First-principles data

trigonal AlGaN<sub>2</sub> in P3m1, +0.75% equibiaxial strain in (11-20) / LDA / harmonic average of the effective mass of holes over crystal directions: 0.653 m_e / strain energy E<sub>s</sub>: 1.569 meV/atom / half-trace of the in-plane stress tensor (compression negative): 3.110 GPa
chalcopyrite AlCuS<sub>2</sub>, uniaxial strain ε = +3% along [100] / PBE+D3(BJ) / harmonic average of the effective mass of holes over crystal directions: 0.724 m_e [experiment: unstrained AlCuS2 (I-42d): hole mass 1.1 m_e (single crystal, heavy holes, topmost valence band V1, from exciton translation mass 1.0-1.3, exciton reflectivity analysis)]
rhombohedral AlInCdO<sub>4</sub> in R3m, uniaxial strain ε = +2% along [0001] / PBE (remark: doubtful: the differences between the cells may be largely numerical noise or rounding) / harmonic average of the effective mass of holes over crystal directions: 2.736 m_e
tetragonal HfZrBa<sub>2</sub>O<sub>6</sub> in P4/mmm, at the lattice parameters of Ba<sub>2</sub>ZrTiO<sub>6</sub> / PBEsol (remark: doubtful) / harmonic average of the effective mass of holes over crystal directions: 1.105 m_e
monoclinic Zn<sub>4</sub>S<sub>3</sub>Se in Pm, +1.5% strain along the [001] axis, no transverse cell relaxation / mBJ / harmonic average of the effective mass of holes over crystal directions: 0.592 m_e
Ti4PdPt3Sn4 in P-43m, +2.25% shear strain between [110] and [001] / r²SCAN / harmonic average of the effective mass of holes over crystal directions: 0.753 m_e / strain energy E<sub>s</sub>: 2.186 meV/atom / shear stress σ<sub>s</sub>: 1.575 GPa
monoclinic Y<sub>2</sub>SiGeO<sub>7</sub> in Cm, -3% strain along the [010] axis, no transverse cell relaxation / PBEsol (remark: doubtful) / harmonic average of the effective mass of holes over crystal directions: 2.597 m_e
orthorhombic Al<sub>4</sub>PAs<sub>3</sub> in Pmm2, +0.75% equibiaxial strain in (001) / r²SCAN / harmonic average of the effective mass of holes over crystal directions: 0.289 m_e / strain energy E<sub>s</sub>: 0.957 meV/atom / half-trace of the in-plane stress tensor (compression negative): 0.917 GPa
Mo<sub>2</sub>S<sub>3</sub>Se, 2D form / GLLB-SC / harmonic average of the effective mass of holes over crystal directions: 0.582 m_e
NaOH in R3m, +2.25% shear strain between [0001] and [11-20] / mBJ (remark: doubtful) / harmonic average of the effective mass of holes over crystal directions: 2.829 m_e
monoclinic Mo<sub>2</sub>W<sub>2</sub>S<sub>3</sub>Te<sub>5</sub> in Pm, uniaxial strain ε = -0.75% along [100] / r²SCAN+D3(BJ) / harmonic average of the effective mass of holes over crystal directions: 1.941 m_e / strain energy E<sub>s</sub>: 0.657 meV/atom / uniaxial stress σ (positive in tension): -1.149 GPa
Pb<sub>2</sub>SSe, 2D form, under an in-plane biaxial strain of +1% / PBE (remark: doubtful) / harmonic average of the effective mass of holes over crystal directions: 0.249 m_e